Computed values

YCrWO6 in Pna21, at 600 K by r²SCAN+U => phonon thermal conductivity 4.1 W/mK, isotopically pure lattice thermal conductivity 4.2 W/mK, κ$_{lat}$ (grain size 100 nm) 3.2 W/mK, lattice component of thermal diffusivity 1.2 mm²/s, volumetric heat capacity at constant volume 3.31 MJ/(m³ K), heat-capacity-weighted relative anharmonic linewidth (% of phonon frequency) 2.8
F3 Mo1 Na3 O3 in R3, p-type carriers by r²SCAN + spin-orbit coupling (remark: The holes are so heavy that they may hop rather than move in bands, which the calculation assumes) => largest ratio of power factor to scattering time at room temperature 8.9 ×10¹⁰ W/(m K² s), largest ratio of power factor to scattering time at 600 K 6.9 ×10¹⁰ W/(m K² s), largest ratio of power factor to scattering time at 900 K 5.4 ×10¹⁰ W/(m K² s)
Cr1 N3 Sr2 in P$\bar{1}$ by HSE => electronic contribution to the dielectric constant 5.62, refr. index 2.37, refractive index anisotropy (Δn) 0.412, normal-incidence reflectance below the band gap 0.165, electronic dipole polarizability 13.5 Å³ per formula unit
ordered Mg$_{0.5}$Hg$_{0.5}$S in R3m, p-type carriers by HSE06 + spin-orbit coupling => 300 K Seebeck coefficient when doped to 1e+18 carriers per cubic centimeter 586 uV/K, 300 K Seebeck coefficient when doped to 1e+19 carriers per cubic centimeter 389 uV/K, 300 K Seebeck coefficient when doped to 1e+20 carriers per cubic centimeter 198 uV/K, 300 K Seebeck coefficient when doped to 1e+21 carriers per cubic centimeter 53 uV/K
ordered LiTa$_{0.25}$Nb$_{0.75}$O$_3$ in R3, p-type carriers by r²SCAN + spin-orbit coupling => largest ratio of power factor to scattering time at room temperature 18 ×10¹⁰ W/(m K² s), largest ratio of power factor to scattering time at 600 K 26 ×10¹⁰ W/(m K² s), largest ratio of power factor to scattering time at 900 K 28 ×10¹⁰ W/(m K² s)
HgCd2O3 in R-3m, holes by r²SCAN + spin-orbit coupling (remark: The undoped crystal's own electrons and holes change the coefficient by 10 μV/K or more up to 10¹⁹ per cm³ at 600 K and up to 10²⁰ at 900 K, and the second set's often at heavier doping and lower temperature too. Those values, of which some even have their sign reversed, hang on the gap, and on giving electrons and holes the same relaxation time. r2SCAN usually makes a gap too narrow. HSE06 gives these bands a gap of 1.35 eV) => 900 K Seebeck coefficient when doped to 1e+18 carriers per cubic centimeter -116 uV/K, 900 K Seebeck coefficient when doped to 1e+19 carriers per cubic centimeter 32 uV/K, 900 K Seebeck coefficient when doped to 1e+20 carriers per cubic centimeter 399 uV/K, 900 K Seebeck coefficient when doped to 1e+21 carriers per cubic centimeter 231 uV/K
Ca2FeTaO6 in P21/c by r²SCAN+U => one-dimensional rms displacement of Ca atoms at 0 K 0.048 Å, one-dimensional rms displacement of Fe atoms at 0 K 0.038 Å, one-dimensional rms displacement of Ta atoms at 0 K 0.027 Å, one-dimensional rms displacement of O atoms at 0 K 0.056 Å
Ca1 O11 P2 Ta2 in C2/c by r²SCAN => average frequency weighted by the Ca partial VDOS 210 cm-1, average frequency weighted by the Ta partial VDOS 187 cm-1, average frequency weighted by the P partial VDOS 652 cm-1, average frequency weighted by the O partial VDOS 496 cm-1